Simulation summary

RhH(CO)4 + SiH2 → Rh(SiH3)(CO)4 (insertion, gas phase) by ωB97M-V//ωB97X-D3(BJ) (remark: this method missed its lab check on activation energies; a lower saddle may exist) → relative enthalpy ΔH of the singlet TS in step 2 of 2 at 298 K (separated reactants as zero) -50.8 kJ/mol
splitting of surface-bound CH2NCH2 into surface-bound CH2NCH and one hydrogen adatom on the (001) face of beta-Mo2N terminated by molybdenum and nitrogen by harmonic transition-state theory on optB88-vdW//rev-vdW-DF2 (remark: the same calculation in rev-vdW-DF2 missed its lab check on barriers; the program warned about an electronic state) → log10 of the forward rate constant in s⁻¹ at 200 °C 9.0, log10 of the forward rate constant in s⁻¹ at 300 °C 9.8, log10 of the forward rate constant in s⁻¹ at 400 °C 10.3, log10 of the reverse reaction rate per site in s⁻¹ at unit coverages and 300 °C 7.3
reaction Ru(Me-amd)2* → Ru(Me-amd)* + Me-amd* on Al-terminated RuAl(100), Me-amd: N,N'-dimethylacetamidinate by harmonic transition-state theory on r2SCAN+rVV10//rev-vdW-DF2 (remark: the same calculation in rev-vdW-DF2 missed its lab check on barriers; the saddle has no imaginary mode on a rigid slab; the saddle is mainly another motion than the bond's breaking) → log10 of the forward rate constant in s⁻¹ at 200 °C -1.4, log10 of the forward rate constant in s⁻¹ at 300 °C 1.4, log10 of the forward rate constant in s⁻¹ at 400 °C 3.5, log10 of the reverse reaction rate per site in s⁻¹ at unit coverages and 300 °C 0.7
hexagonal gallium nitride, O in an interstitial position, charge -1, spin 1/2, about Cs symmetry, nucleus: Ga with 1 O at 1.80 Å and 3 N at 1.93 to 1.94 Å, 3.13 Å from the atom with the most spin by HSE (remark: this charge is never the stable one; the isotropic part lacks core polarization) → A_iso(⁶⁹Ga) -33.7 MHz, anisotropic part (A∥ − a_iso)/2 of the ⁶⁹Ga hyperfine interaction -1.43 MHz
tetragonal rutile tin dioxide, Mg dopant on a Sn site, charge +1, spin 3/2, about Cs symmetry, nucleus: Sn with 6 O at 2.06 to 2.10 Å, 4.26 Å from the atom with the most spin, mean of 2 alike by PBEsol on HSE06 geometries (remark: a lower, rearranged state exists; the ground state is unsure; not a gapped ground state in this method) → integrated spin magnetization in the atom's Voronoi volume -0.001 electrons
a-InZnO (In:Zn = 1:1), O atom (neighbours Zn at 1.98 Å (which has 4 O), Zn at 2.00 Å (4 O), Zn at 2.06 Å (4 O), In at 2.17 Å (5 O); 2.73 Å from the defect) at an O vacancy (charge 0; the missing O was bonded to 3 In; nearest metals In at 1.8 Å, In at 1.9 Å, In at 2.7 Å, Zn at 3.0 Å and Zn at 3.3 Å) by HSE06 ΔSCF on r2SCAN geometries (remark: not checked against measurements; a learned potential made the glass) → O 1s core-level binding energy shift relative to the O average in the defect-free film 0.24 eV
substitutional nitrogen impurity (N_O) in amorphous In-Ga-Zn-O of composition In:Ga:Zn = 10:1:1, at an O site originally bonded to In at 2.07 Å, In at 2.10 Å, In at 2.16 Å by DD-PBE0 (remark: a learned potential made the glass; not checked against measurements, and a related check on crystals missed; one site in one model) → incorporation energy of ½N2 into the O vacancy (initial charge 0, final charge -1, Fermi energy at the CBM, negative if exothermic) 1.29 eV, incorporation energy of ½N2 into the O vacancy (initial charge +2, final charge -1, Fermi energy at the CBM, negative if exothermic) 1.37 eV
fluorinated alpha-Al2O3(0001), 15.3 F/nm², ligand transfer F* + BCl3 → Cl* + BFCl2, which hands Cl to a top Al atom (originally bonded to 3 O and 3 F; already with 1 Cl in place of as many F), 1.37 nm² cell by transition-state theory on ωB97M-V//r2SCAN+rVV10 (remark: r2SCAN+rVV10 missed its lab check on barriers; a surface atom is also pulled from its site; the products lie above the transition state) → log10 k_ads→TS (s⁻¹) at 150 °C, adsorbed state as reactant -13.9, log10 k_ads→TS (s⁻¹) at 250 °C, adsorbed state as reactant -8.8, log10 k_ads→TS (s⁻¹) at 350 °C, adsorbed state as reactant -5.4
monoclinic hafnium oxide [#14], Al dopant on a Hf site, charge +1, spin 1, about C1 symmetry, nucleus: Hf with 7 O at 2.03 to 2.25 Å, 2.25 Å from the atom with the most spin by PBEsol on HSE06 geometries (remark: a lower, rearranged state exists) → integrated spin magnetization in the atom's Voronoi volume -0.016 electrons
H-transfer step from adsorbed CH3NHCH2CH to the Ni(111) surface, CH3NHCH2CH* → CH3NHCH2C* + H* by optB88-vdW//rev-vdW-DF2 (remark: not checked against measurements) → reaction energy for separately adsorbed reactants and products -0.21 eV
TMSCl adsorbed on the clean Ta(110) surface, coverage 0.81 per nm², intact by vdW-DF2 (remark: the same calculation in r2SCAN+rVV10 missed its lab check; at best metastable, as a reacted form is lower in r2SCAN+rVV10) → adsorption energy E_ads (negative = exothermic) -0.38 eV
(0001) face of bare cobalt, ordered monolayer of the amine C8H19N (R-NH2 → RNH2*, R = octyl), 5.44 molecules per nm², 2 per cell by BEEF-vdW on rev-vdW-DF2 geometries (remark: this kind of calculation missed its lab check; such changes were mostly too negative) → ΔWF upon coating -3.12 eV